gaseous ZrPhCl3, name: trichloro(phenyl)zirconium by ωB97M-V//ωB97X-D3(BJ) → Zr(4d) character of the attached electron's orbital at the anion's equilibrium geometry 71 %, C(2p) character of the attached electron's orbital at the anion's equilibrium geometry 9 %, Cl(3p) character of the attached electron's orbital at the anion's equilibrium geometry 9 %, Zr(5s) character of the attached electron's orbital at the anion's equilibrium geometry 4 %, fraction of the relaxed anion's excess-electron orbital outside the occupied free-atom shells 6 %, root-mean-square radius of the excess electron's orbital at the optimized anion geometry 1.9 Å
Mo substituting for Al at the (101)[010] symmetric tilt grain boundary in θ-CuAl₂, solute coverage 1.08 atoms/nm² by r2SCAN + Landauer transport (remark: this method missed its lab check on pure metals' clean boundaries; a lower structure of the clean boundary exists; may not be converged) → additional specific resistance due to the solute 0.193 fΩ m², specific resistance (resistance × area) 0.862 fΩ m², average reflection probability R 45.7 %, Landauer–Büttiker conductance per unit area 0.5304 ×10¹⁵ S/m²
SiO₂-covered 4H-SiC(11-20), added C atom (bonded to 1 C at 1.47 Å and 3 Si at 1.70 to 2.06 Å; 6.5 Å into the 4H-SiC from the interface) at interstitial C (charge -2; 6.5 Å into the 4H-SiC from the interface) in a stack by r2SCAN ΔSCF on HSE06 geometries (remark: atoms' shifts narrowly missed their lab check; one small model of the interface) → C 1s CLS vs. the mean BE inside defect-free 4H-SiC -2.65 eV
adsorption structure of InCl₃ on bare, non-hydroxylated β-Ga₂O₃(010), undissociated, 0.73 molecules/nm² by ωB97M-V//r2SCAN+rVV10 (remark: not checked against measurements; partly dissociated, with a bond stretched by over 18%; counts from the monomer, though the vapour can be largely dimers; the surface is metastable, as it has a lower form; a bond of the surface opens) → E_ad (negative values indicate attraction to the surface) -3.83 eV
monoclinic ZrO₂, space group P21/c, with Sc on 6.25% and Nb on 6.25% of cation sites, σ = 0, single SQS configuration, Zr₂₈Sc₂Nb₂O₆₄ by LDA (remark: not checked against measurements) → smallest of the three pseudocubic lattice parameters 5.068 Å, pseudocubic lattice parameter b_pc, with a_pc ≤ b_pc ≤ c_pc 5.166 Å, longest pseudocubic lattice parameter 5.225 Å
the reaction SiHN(C(CH3)(NCH(CH3)2))(CH(CH3)2)* → iPr-amd* + SiH* on Si-terminated CoSi2(111), iPr-amd: N,N'-diisopropylacetamidinate by optB88-vdW//rev-vdW-DF2 (remark: not checked against measurements) → ΔE_rxn (species adsorbed separately) 0.09 eV
amorphous phase of InGaZnO₄ (3 K/ps quench), O atom (bonded to 2 In and 1 Zn at 1.88 to 2.09 Å), quenched sample no. 8, free of defects by r2SCAN with semicore states (remark: such values missed their lab check; a learned potential made the glass) → electric quadrupole coupling constant C_Q of the O-17 nucleus 5.16 MHz
non-crystalline SiO₂ with 1 mol of OH per 6 mol of Si (simulation cell Si₃₆O₇₅H₆), reaction Si-OH + H2 → Si-H + H2O of one molecule with one Si-OH bond, mean value for 3 representative bonds by PBE0-D3(BJ) on r2SCAN+rVV10 geometries (remark: the same calculation in r2SCAN+rVV10 missed its lab check on reaction energies; the glass is a bond-switching model) → E(reacted glass) + E(gas-phase by-product) − E(pristine glass) − E(gas-phase reactant) 1.04 eV
hexagonal La₂O₃, substitutional F impurity at the O site, 1a site, nearest neighbours 6 La + 6 O, d_avg = 2.94 Å by DD-RSH-CAM → shortest F–La bond length, q = +1 2.82 Å, fluorine displacement from the lattice site in the +1 charge state 0.00 Å, shortest F–La bond length, q = 0 2.80 Å, fluorine displacement from the lattice site in the 0 charge state 0.01 Å
gas-phase reaction O2 → 2 O by r2SCAN+rVV10//PBE0-D3(BJ) (remark: not checked against measurements) → reaction enthalpy at 298 K 538.8 kJ/mol
a-InGaZnO (In:Ga:Zn = 3:1:2), O atom (bonded to 2 In and 2 Ga at 1.88 to 2.58 Å), quenched sample no. 7, free of defects by HSE06 on r2SCAN geometries (remark: such values missed their lab check; a learned potential made the glass) → electric quadrupole coupling constant C_Q of the O-17 nucleus 3.77 MHz
a-InGaZnO (In:Ga:Zn = 2:1:2), O atom (neighbours Zn at 1.95 Å (which has 4 O), In at 2.08 Å (5 O), Ga at 2.15 Å (5 O), Zn at 2.18 Å (5 O)), quenched sample no. 2, free of defects, convolved with a 1 eV broadening function, energies calibrated on the observed peak of ZnO by LAK with a full core hole on r2SCAN geometries (remark: such values missed their lab check; a learned potential made the glass) → X-ray absorption onset E_onset at the O K edge (0.25 Mb criterion) 531.24 eV, normalized first moment of the O K-edge XAS spectrum over 528–548 eV 538.56 eV, energy of the 1st of 4 peaks in the oxygen K-edge X-ray absorption spectrum 534.8 eV, O K-edge absorption peak energy (2nd of 4 peaks) 537.1 eV, E_peak (O K-edge absorption, peak 3 of 4) 540.4 eV, E_peak (O K-edge XAS, peak 4 of 4) 545.3 eV
cubic diamond (C), B–vacancy pair, charge -1, spin 1, about C3v symmetry, nucleus: C with 4 C at 1.54 to 1.55 Å, 2.45 Å from the atom with the most spin, mean of 6 alike by PBEsol on HSE06 geometries → isotropic ¹³C hyperfine coupling constant 13.2 MHz, ¹³C anisotropic hyperfine parameter b (A∥ = a + 2b) 1.98 MHz, spin density integrated over the atom's Voronoi cell 0.031 electrons
(2×2) phase of fcc-site O on Ir(111) at 1/4 ML coverage, N atom (in H4NSi3; bonded to 3 Si, and to Ir of the surface) of reacted trisilylamine (split into H4NSi3 (on Ir and O) and 5 × H (on Ir)), adsorbed at a surface density of 0.98 × 10¹⁴ per cm² by r2SCAN ΔSCF on r2SCAN+rVV10 geometries (remark: not checked against measurements; other products may be lower) → N 1s BE shift from N with 3 bonded Si neighbors in SiH₃(NSi₂H₆) vapor (WF of the adsorbate-free surface added) -0.80 eV, nitrogen 1s chemical shift (initial-state part, relative to nitrogen bonded to 3 Si in SiH₃(NSi₂H₆) vapour, after adding the work function of the surface without adsorbates) 2.19 eV, N 1s binding-energy shift due to final-state effects, relative to nitrogen bonded to 3 silicon atoms in gaseous SiH₃(NSi₂H₆), after adding the work function of the surface without adsorbates -2.99 eV
one P atom on free-standing monolayer h-BN with a divacancy by r2SCAN+rVV10 (remark: r2SCAN+rVV10 missed the one such barrier measured; the atom falls into the opening, which then holds it; a hop in from further out wasn't calculated; leaving the opening costs more) → energy barrier from its landing spot through the sheet to the opposite side 0.00 eV
intermediate in the aqueous cleavage of the Si-C bond of Si(OH)3-C≡CH (a cluster model of a low-k film, as made or after a plasma) by HF, 3 further explicit waters, etchant at 1 mol/L, associative path; at this point: adduct by B3LYP-D4/C-PCM → Si–C distance to the leaving group 1.854 Å, length of the new Si-F bond 1.738 Å, entering group–reaction centre–leaving group bond angle 90 degrees